DFT results

Q: What does HSE06 give for NiPuC2 (#38)?
A: The calculated band gap E_g is 0.00 eV.

Task: estimate the RPA@r2SCAN result for Al3B3N3SbP2 (#157).
Answer: formation energy -0.69 eV/atom

Task: estimate the HISS+SOC result for the Ga3B2NP4 (11-20) surface (#160) (slab thickness = 5.2 Å).
Answer: electron affinity (EA) 5.11 eV

Task: estimate the HSE06 result for a substitutional Ir impurity at the Ni site in β1-trinickel silicide (1 in every 24 substituted).
Answer: substitution energy 0.18 eV